Computed values

PbSiC in Cm, monoclinic; GGA-PBEsol (remark: without LO-TO splitting); top zone-centre optical mode: 1654 1/cm
ZnSr2O3 in Pnma, orthorhombic, -1% biaxial strain in the (100) plane; GGA-PBEsol (remark: without LO-TO splitting); top zone-centre optical mode: 519 1/cm
Ni3S in Cmcm, orthorhombic, +4.5% biaxial strain in the (001) plane, other dimensions held; r²SCAN (remark: without LO-TO splitting); top zone-centre optical mode: 362 1/cm
AlIn6P7 in I-4m2, tetragonal; PET-MAD-S 1.6 (machine-learned potential) (remark: without LO-TO splitting); top zone-centre optical mode: 415 1/cm